Simulation summary

Q: What does r2SCAN meta-GGA give for BeGaAlGeN₄ (#7)?
A: The elastic shear modulus is 136 GPa and the Young's modulus is 334 GPa.

Task: estimate the r²SCAN+rVV10 result for the (100) Yb₃SiO surface (#62).
Answer: vacuum work function 2.71 eV

Task: estimate the r2SCAN meta-GGA result for Hf₈Si₈PS₇ (#99).
Answer: volume per atom 16.6 Å3/atom

Q: What does DFT (PBEsol) give for the (101) Sc₂ON surface (#141)?
A: The surface formation energy is 1.79 J m-2.

Task: estimate the r2SCAN meta-GGA result for an interstitial He atom in TiV₂ZnC₂ (#187).
Answer: binding energy for single-He insertion -1.57 eV, lattice volume expansion due to a single helium interstitial 4.9 Å3 and ΔM_tot of the cell on adding one He atom 0.00 μ_B

Q: What does r2SCAN meta-GGA give for TaCrMnSi6 (I4mm)?
A: The maximum magnetic moment on an individual atom is 1.50 μ_B, the J_s is 0.00 T, the magnitude of the spin polarisation of the Fermi-level density of states is 0.00 % and the energy advantage of parallel spin alignment over the best alternative arrangement is -7 meV per magnetic atom.

Task: estimate the r2SCAN meta-GGA result for Nb5Ga3Al18 (Cmmm).
Answer: K_0 126 GPa

Task: estimate the r2SCAN meta-GGA result for CaMgZnP₂ (#10).
Answer: theoretical density 3.15 g/cm3, energy above the convex hull of competing phases 6 meV/atom and atomization energy per atom 3.40 eV/atom